Computed values

clean (111) surface of copper, reaction HfCp(NMe2)3 → C11H22HfN3* + H* (by C-H scission; HfCp(NMe2)3 = (cyclopentadienyl)tris(dimethylamido)hafnium) at a full inhibitor layer of 3-hexyne (bound by hexyne → C6H9* + ½ H2; 2.7 per nm²), cell footprint 1.48 nm² by r2SCAN+rVV10 (remark: not checked against measurements; an unconfirmed saddle; the inhibitors move aside, over an unknown barrier) -> ΔE_TS (vs. separated reactants) 0.87 eV, activation energy from the adsorbed state 1.72 eV, ΔE_TS, inhibited minus uninhibited surface, each at its best site 1.52 eV
Si2H6(ads) → 2 SiH3(ads) on CoSi(100) with Co/Si termination by r2SCAN+rVV10//rev-vdW-DF2 (remark: the same calculation in rev-vdW-DF2 missed its lab check; it probably has a faster way to split; the slab's lower magnetic state isn't used) -> activation energy from the adsorbed reactant 0.61 eV, apparent activation energy relative to the gas-phase reactant -2.06 eV
the reaction CoI2* → CoI* + I* on Al/Co-terminated CoAl(110) by r2SCAN+rVV10//rev-vdW-DF2 (remark: this method puts whole depositions too far uphill; the energy of spin polarization is rev-vdW-DF2's; the program warned about an electronic state; the slab's lower magnetic state isn't used) -> reaction energy E_rxn, non-interacting separate adsorbates -0.13 eV
2×1-reconstructed Si(001), otherwise H-terminated, reaction Ge2H6(g) → GeH3* + GeH3* (dissociative adsorption; GeH3 goes to the Si atom and GeH3 to the C atom) at the two atoms of one dimer (bare Si and bare C), cell cross-section 2.36 nm² parallel to the surface by transition-state theory on HSE06-D3(BJ)//r2SCAN+rVV10 (remark: r2SCAN+rVV10 missed its lab check on barriers) -> log10 of the reaction rate per free site in s⁻¹ from the gas at 1 Torr and 400 °C 2.2, log10 of the reaction rate per free site in s⁻¹ from the gas at 1 Torr and 600 °C 2.1, log10 of the reaction rate per free site in s⁻¹ from the gas at 1 Torr and 800 °C 2.1, log10 of the reaction rate per free site in s⁻¹ from the gas at 1 Torr and 1000 °C 2.2, lg(k/s⁻¹), adsorbed state → TS, at 400 °C 8.7, lg(k/s⁻¹), adsorbed state → TS, at 600 °C 9.5
isolated neutral Mg–Br atom pair, lowest electronic state found, relative to the separated-atom limit by scalar-relativistic Hartree-Fock (remark: not checked against measurements) -> V(r = 1.2 Å) 37.36 eV, V(r = 1.3 Å) 25.70 eV, V(r = 1.4 Å) 17.09 eV, V(r = 1.5 Å) 10.80 eV, V(r = 1.6 Å) 6.297 eV, V(r = 1.8 Å) 0.971 eV
Al(acac) adsorbed on Mo(111), acac: acetylacetonate by rev-vdW-DF2 -> shortest adsorbate-to-substrate Al–Mo bond distance 2.66 Å, shortest adsorbate-to-substrate C–Mo bond distance 2.19 Å, shortest adsorbate-to-substrate O–Mo bond distance 2.15 Å, longest carbon-carbon bond length in the adsorbate 1.52 Å, max. Al-O bond length (adsorbate) 1.88 Å, max. C-O bond length (adsorbate) 1.43 Å
reaction RuCp(CO)* → Ru(CO)* + (Cp)* on Ru(10-15) by rev-vdW-DF2 (remark: this method missed its lab check) -> activation energy from the adsorbed reactant 0.77 eV
TaC (tantalum(IV) carbide) (space group Fm-3m), H at a vacancy trap on the C sublattice, hydrogen with 6 Ta in its first coordination shell by DFT-r2SCAN (remark: not checked against measurements) -> binding energy of interstitial hydrogen to the vacancy excluding ZPE (positive for attraction) 1.98 eV, binding energy E_b between the vacancy and the H interstitial (zero-point vibrations included, positive if binding is favourable) 2.17 eV
monoclinic (P21/c) ZrO2 with Y on 6.25% of the cation sites and compensating vacancies on 1.56% of the O sites, clamped to the polar phase's (001) plane at +1% biaxial strain, in its own lowest orientation, one quasi-random Zr30Y2O63 cell by r2SCAN+rVV10 (remark: not checked against measurements) -> total energy relative to the ferroelectric orthorhombic (Pca2_1) film -23.7 meV per formula unit
bare non-crystalline InGaZnO4, surface O atom (bonded to Ga, and to C of the adsorbate; 0.4 Å above the adsorbate-free surface's top heavy atom) beside intact adsorbed CoCp(CO)2, areal coverage of 0.86 per square nanometer by PBEsol ΔSCF on r2SCAN+rVV10 geometries (remark: its lab check passed, but had no case like this; one small patch, and a learned potential made the glass; a bond of the surface opens) -> BE(O 1s) relative to E_vac of the surface prior to adsorption (single-line experimental calibration) 537.44 eV, ΔBE(O 1s) vs. the substrate peak 1.36 eV
isolated neutral Zn–I atom pair, lowest electronic state found, relative to the separated-atom limit by scalar-relativistic LDA (remark: not checked against measurements) -> V(r = 0.3 Å) 9576.6 eV, V(r = 0.35 Å) 6441.4 eV, V(r = 0.4 Å) 4536.2 eV, V(r = 0.45 Å) 3207.6 eV, V(r = 0.5 Å) 2290.3 eV, V(r = 0.6 Å) 1259.9 eV
vacuum-separated Hf0.5Zr0.5O2 (001) slab containing 6 cation planes and constructed from the tetragonal structure (space group P42/nmc), indices in the a, b, c = 3.6, 3.6, 5.2 Å setting, Hf/Zr alternating plane by plane, after adsorption of 2 H2O per side per 26 Å² cell by r2SCAN+rVV10 (remark: not checked against measurements; it may have no barrier to the lower form; only metastable) -> average metal–oxygen bond distance for surface O bonded to 2 cations 2.00 Å, mean net Bader charge of surface O coordinated to 2 metal atoms -1.26 e, average metal–oxygen bond distance for surface O bonded to 3 cations 2.12 Å, mean net Bader charge of surface O coordinated to 3 metal atoms -1.34 e, average metal–oxygen bond distance for surface O bonded to 4 cations 2.19 Å, mean net Bader charge of surface O coordinated to 4 metal atoms -1.34 e